HSE06 on r2SCAN geometries gives an O atom (bonded to 2 In, 1 Ga and 1 Zn at 1.90 to 2.22 Å) in low-density amorphous structure of InGaZnO4 at 5.53 grams per cubic centimetre (defect-free quenched configuration #6) (remark: such values missed their lab check; a learned potential made the glass) a ¹⁷O C_Q of 3.04 MHz.